Calculations on a two-dimensional (2D) nanosheet of monoclinic O4Pb3Sn in #6 (layer count 2) with HSE06 (remark: doubtful) yield an electron affinity of 3.12 eV.

With LAK, we obtain for marcasite-type FeP2 (010) (film thickness 16.8 Å) (remark: doubtful) a calculated smallest direct gap of 0.735 eV.

With BLYP+D3, we obtain for orthorhombic In2SSe in #31 (remark: doubtful: it includes the strain energy of another functional's geometry) a formation energy of -0.74 eV/atom.

With PBE, we obtain for a neutral Sn-on-Ge antisite (next to 3 Si and 1 Sn) in SnSi7Ge8 in I-4m2 (32-atom cell, from the pure elements) (remark: doubtful: it includes the strain energy of another functional's geometry) a formation energy of 0.79 eV.

With LDA, we obtain for a Sn substitutional on Sb in trigonal In3P2Sb in #156 (1-in-4 replacement) (remark: doubtful: it includes the strain energy of another functional's geometry) a substitution energy of 0.50 eV.

Calculations on PtAuSn8 in C222 with PBEsol yield a bulk modulus of 66 GPa.

Calculations on a Se substitutional on Cl in cubic AsCa3Cl3 in #221 (1-in-12 replacement) with PBEsol yield a substitution energy of 2.36 eV.

Calculations on a (110) film of Li (about 7 Å thick, with Ag for the outermost Li) with r2SCAN yield a work function of 3.97 eV.

With MACE-MPA-0 (machine-learned potential), we obtain for orthorhombic Cd4MgTe5 (100) in #44 (film thickness 4.7 Å) a surface energy of 0.17 J/m2.

Calculations on the neutral Cs vacancy (site 1 of 2) in rhombohedral Cs4HfI12Zr in #166 (36-atom supercell, referenced to the pure elements) with PET-OMat-S (machine-learned potential) yield a formation energy of 3.52 eV.

Calculations on a neutral lattice vacancy in tetragonal Ge in #141 (+1% biaxial (001) strain, 32-atom supercell, elemental reference states) with Tersoff (force field) yield a formation energy of 3.53 eV. Experiment gives Ge (Fd-3m) a vacancy formation energy of 2 eV (from quenched-in acceptor attributed to vacancy, quenching).

Calculations on monoclinic AgKO3Si (001) in #15 (film thickness 5.0 Å) with r2SCAN yield a surface energy of 0.09 J/m2.

With PBEsol+U, we obtain for a two-dimensional (2D) nanosheet of tetragonal CuO2Sn in #99 (1-layer slab) (remark: doubtful) a work function of 5.39 eV.

With PBE, we obtain for a (11-20) film of PdAu (about 7 Å thick ({110} on the underlying cubic axes), with Ni for the outermost Pd) a density of states within about 0.2 eV of the Fermi level of 0.830 states/eV per atom, a spin polarisation near the Fermi level of -55.13 % and a largest spin moment on one atom of 0.869 μB.

With HSE06, we obtain for Al2PAs in R3m a calculated band gap of 2.07 eV.

With revPBE+D3(BJ), we obtain for a (11-20) film of MgSnCTe (about 8 Å thick (on the ordered crystal's own axes), with Se for the outermost Te) an ionization potential of 4.40 eV.